We ran PBE on orthorhombic In<sub>2</sub>AuCuAg<sub>4</sub> (Pmm2, no. 25) and found that its lowest zone-center optical phonon frequency (negative if imaginary) is 53.00 cm-1.

We ran PBEsol on BaCdC2O6 (R-3m) and found that its lowest zone-center optical phonon frequency (negative if imaginary) is -117.1 cm-1, its one-third of the trace of the high-frequency dielectric tensor is 3.081, its zero-frequency electronic refractive index (directional average) is 1.755 and its Δn (n<sub>e</sub> − n<sub>o</sub>) is -0.220.